ωB97M-V/SMD//B3LYP-D4 gives H3PO4-mediated Si–O bond hydrolysis in Si(OSiH3)F2–OSiH3 (SiO2 cluster model) in water (extra explicit waters: 3, etchant: 1 M, mechanism: associative) (remark: this method missed its lab check) an electronic energy of the third intermediate relative to the separated reactants (adduct) of -20.3 kJ/mol. LAK on r2SCAN geometries predicts that a Ga atom (bonded to 4 O at 1.82 to 1.88 Å) (the lower in coupling of 2 such) in amorphous multicomponent oxide with In, Ga and Zn cations in a mole ratio of 2:3:1 (quenched sample no. 8, free of defects) (remark: such values missed their lab check; a learned potential made the glass) has a quadrupole coupling C_Q of ⁷¹Ga of -15.5 MHz. ωB97X-D3(BJ) predicts that gaseous Y((CH3)3CNH)Cl2 has a dipole moment of 4.68 D. DFT-HSE06 predicts that the B–vacancy complex (B_C–Va_Si) in 4H-SiC (hexagonal-site C plus hexagonal-site Si, spin moment 0 μB at q = +1, 1 μB at q = 0) (remark: one charge is never the lowest (negative U); the same atoms are lower as another defect; the spin is unsure; it has rearranged away from the named sites; such values missed their lab check) has a relaxation energy (charge +1, from the geometry of charge 0) of 0.56 eV, a Huang Rhys factor (charge +1, from the geometry of charge 0) of 13, an effective phonon energy (charge +1, along the +1/0 configuration coordinate) of 38 meV, a relaxation energy (charge 0, from the geometry of charge +1) of 0.54 eV, a Huang Rhys factor (charge 0, from the geometry of charge +1) of 12 and an effective phonon energy (charge 0, along the +1/0 configuration coordinate) of 40 meV.